Simulation summary

We ran PW91 on hexagonal Ba₃N in P6₃/mcm, No. 193 (+1% uniaxial strain along [0001]) and found that its density of states within about 0.2 eV of the Fermi energy is 0.782 states/eV per atom.
When rhombohedral Ti₂TaNbCo₈ in R3m, No. 160 (+4.5% uniaxial strain along [11-20]) is calculated with GGA-PBEsol (remark: doubtful), the elastic strain energy is 22.88 meV/atom.
When trigonal SnSi₂ in P3m1, No. 156 is calculated with PET-OMat-S (machine-learned potential), the Hill shear modulus is 39.40 GPa, the E_Hill is 97.34 GPa, the single-crystal elastic constant C11 is 117.2 GPa, the single-crystal elastic constant C12 is 35.81 GPa, the single-crystal elastic constant C13 is 28.37 GPa and the single-crystal elastic constant C33 is 132.1 GPa.
In experiments on SiC (P63mc), the formation enthalpy is -65.2 kJ/mol (6H, 298 K). We ran GGA-PBE on 6H-SiC in P6₃mc, No. 186 (started as P63mc) and found that its formation energy is -0.3 eV atom⁻¹.
When hexagonal MgTaHg₆ in P6̄m2, No. 187 is calculated with BLYP, the density of states within about 0.2 eV of the Fermi energy is 0.479 states/eV per atom.
We ran GGA-PBEsol on rhombohedral YSbTeSe in R3m, No. 160 and found that its density of states within about 0.2 eV of the Fermi energy is 0.489 states/eV per atom and its Fermi velocity averaged over the Fermi surface is 4.387 10⁵ m/s.
We ran PET-OMAD-S (machine-learned potential) on tetragonal Pb₂TeS in P4̄m2, No. 115 and found that its cell volume per atom is 40 Å^3/atom.
We ran GGA-PBE on K2NiF4-type Ba₂ZrO₄ (+3% uniaxial strain along [110]) and found that its elastic strain energy is 6.805 meV/atom and its σ (uniaxial, tension positive) is 4.255 GPa.